DFT results

Ta6NbRu2 (C2/m, #12) was studied in r2SCAN meta-GGA, where its interband contribution to ε2 at 0.5 eV equals 90, its interband contribution to ε2 at 0.75 eV equals 67, its interband contribution to ε2 at 1 eV equals 51, its interband contribution to ε2 at 1.25 eV equals 42, its interband contribution to ε2 at 1.5 eV equals 35 and its interband contribution to ε2 at 2 eV equals 29.
Within r2SCAN meta-GGA, Ti2RuCu (P4/mmm, #123) is found to have an interband contribution to ε2 at 3 eV of 21 and an interband contribution to ε2 at 5 eV of 14.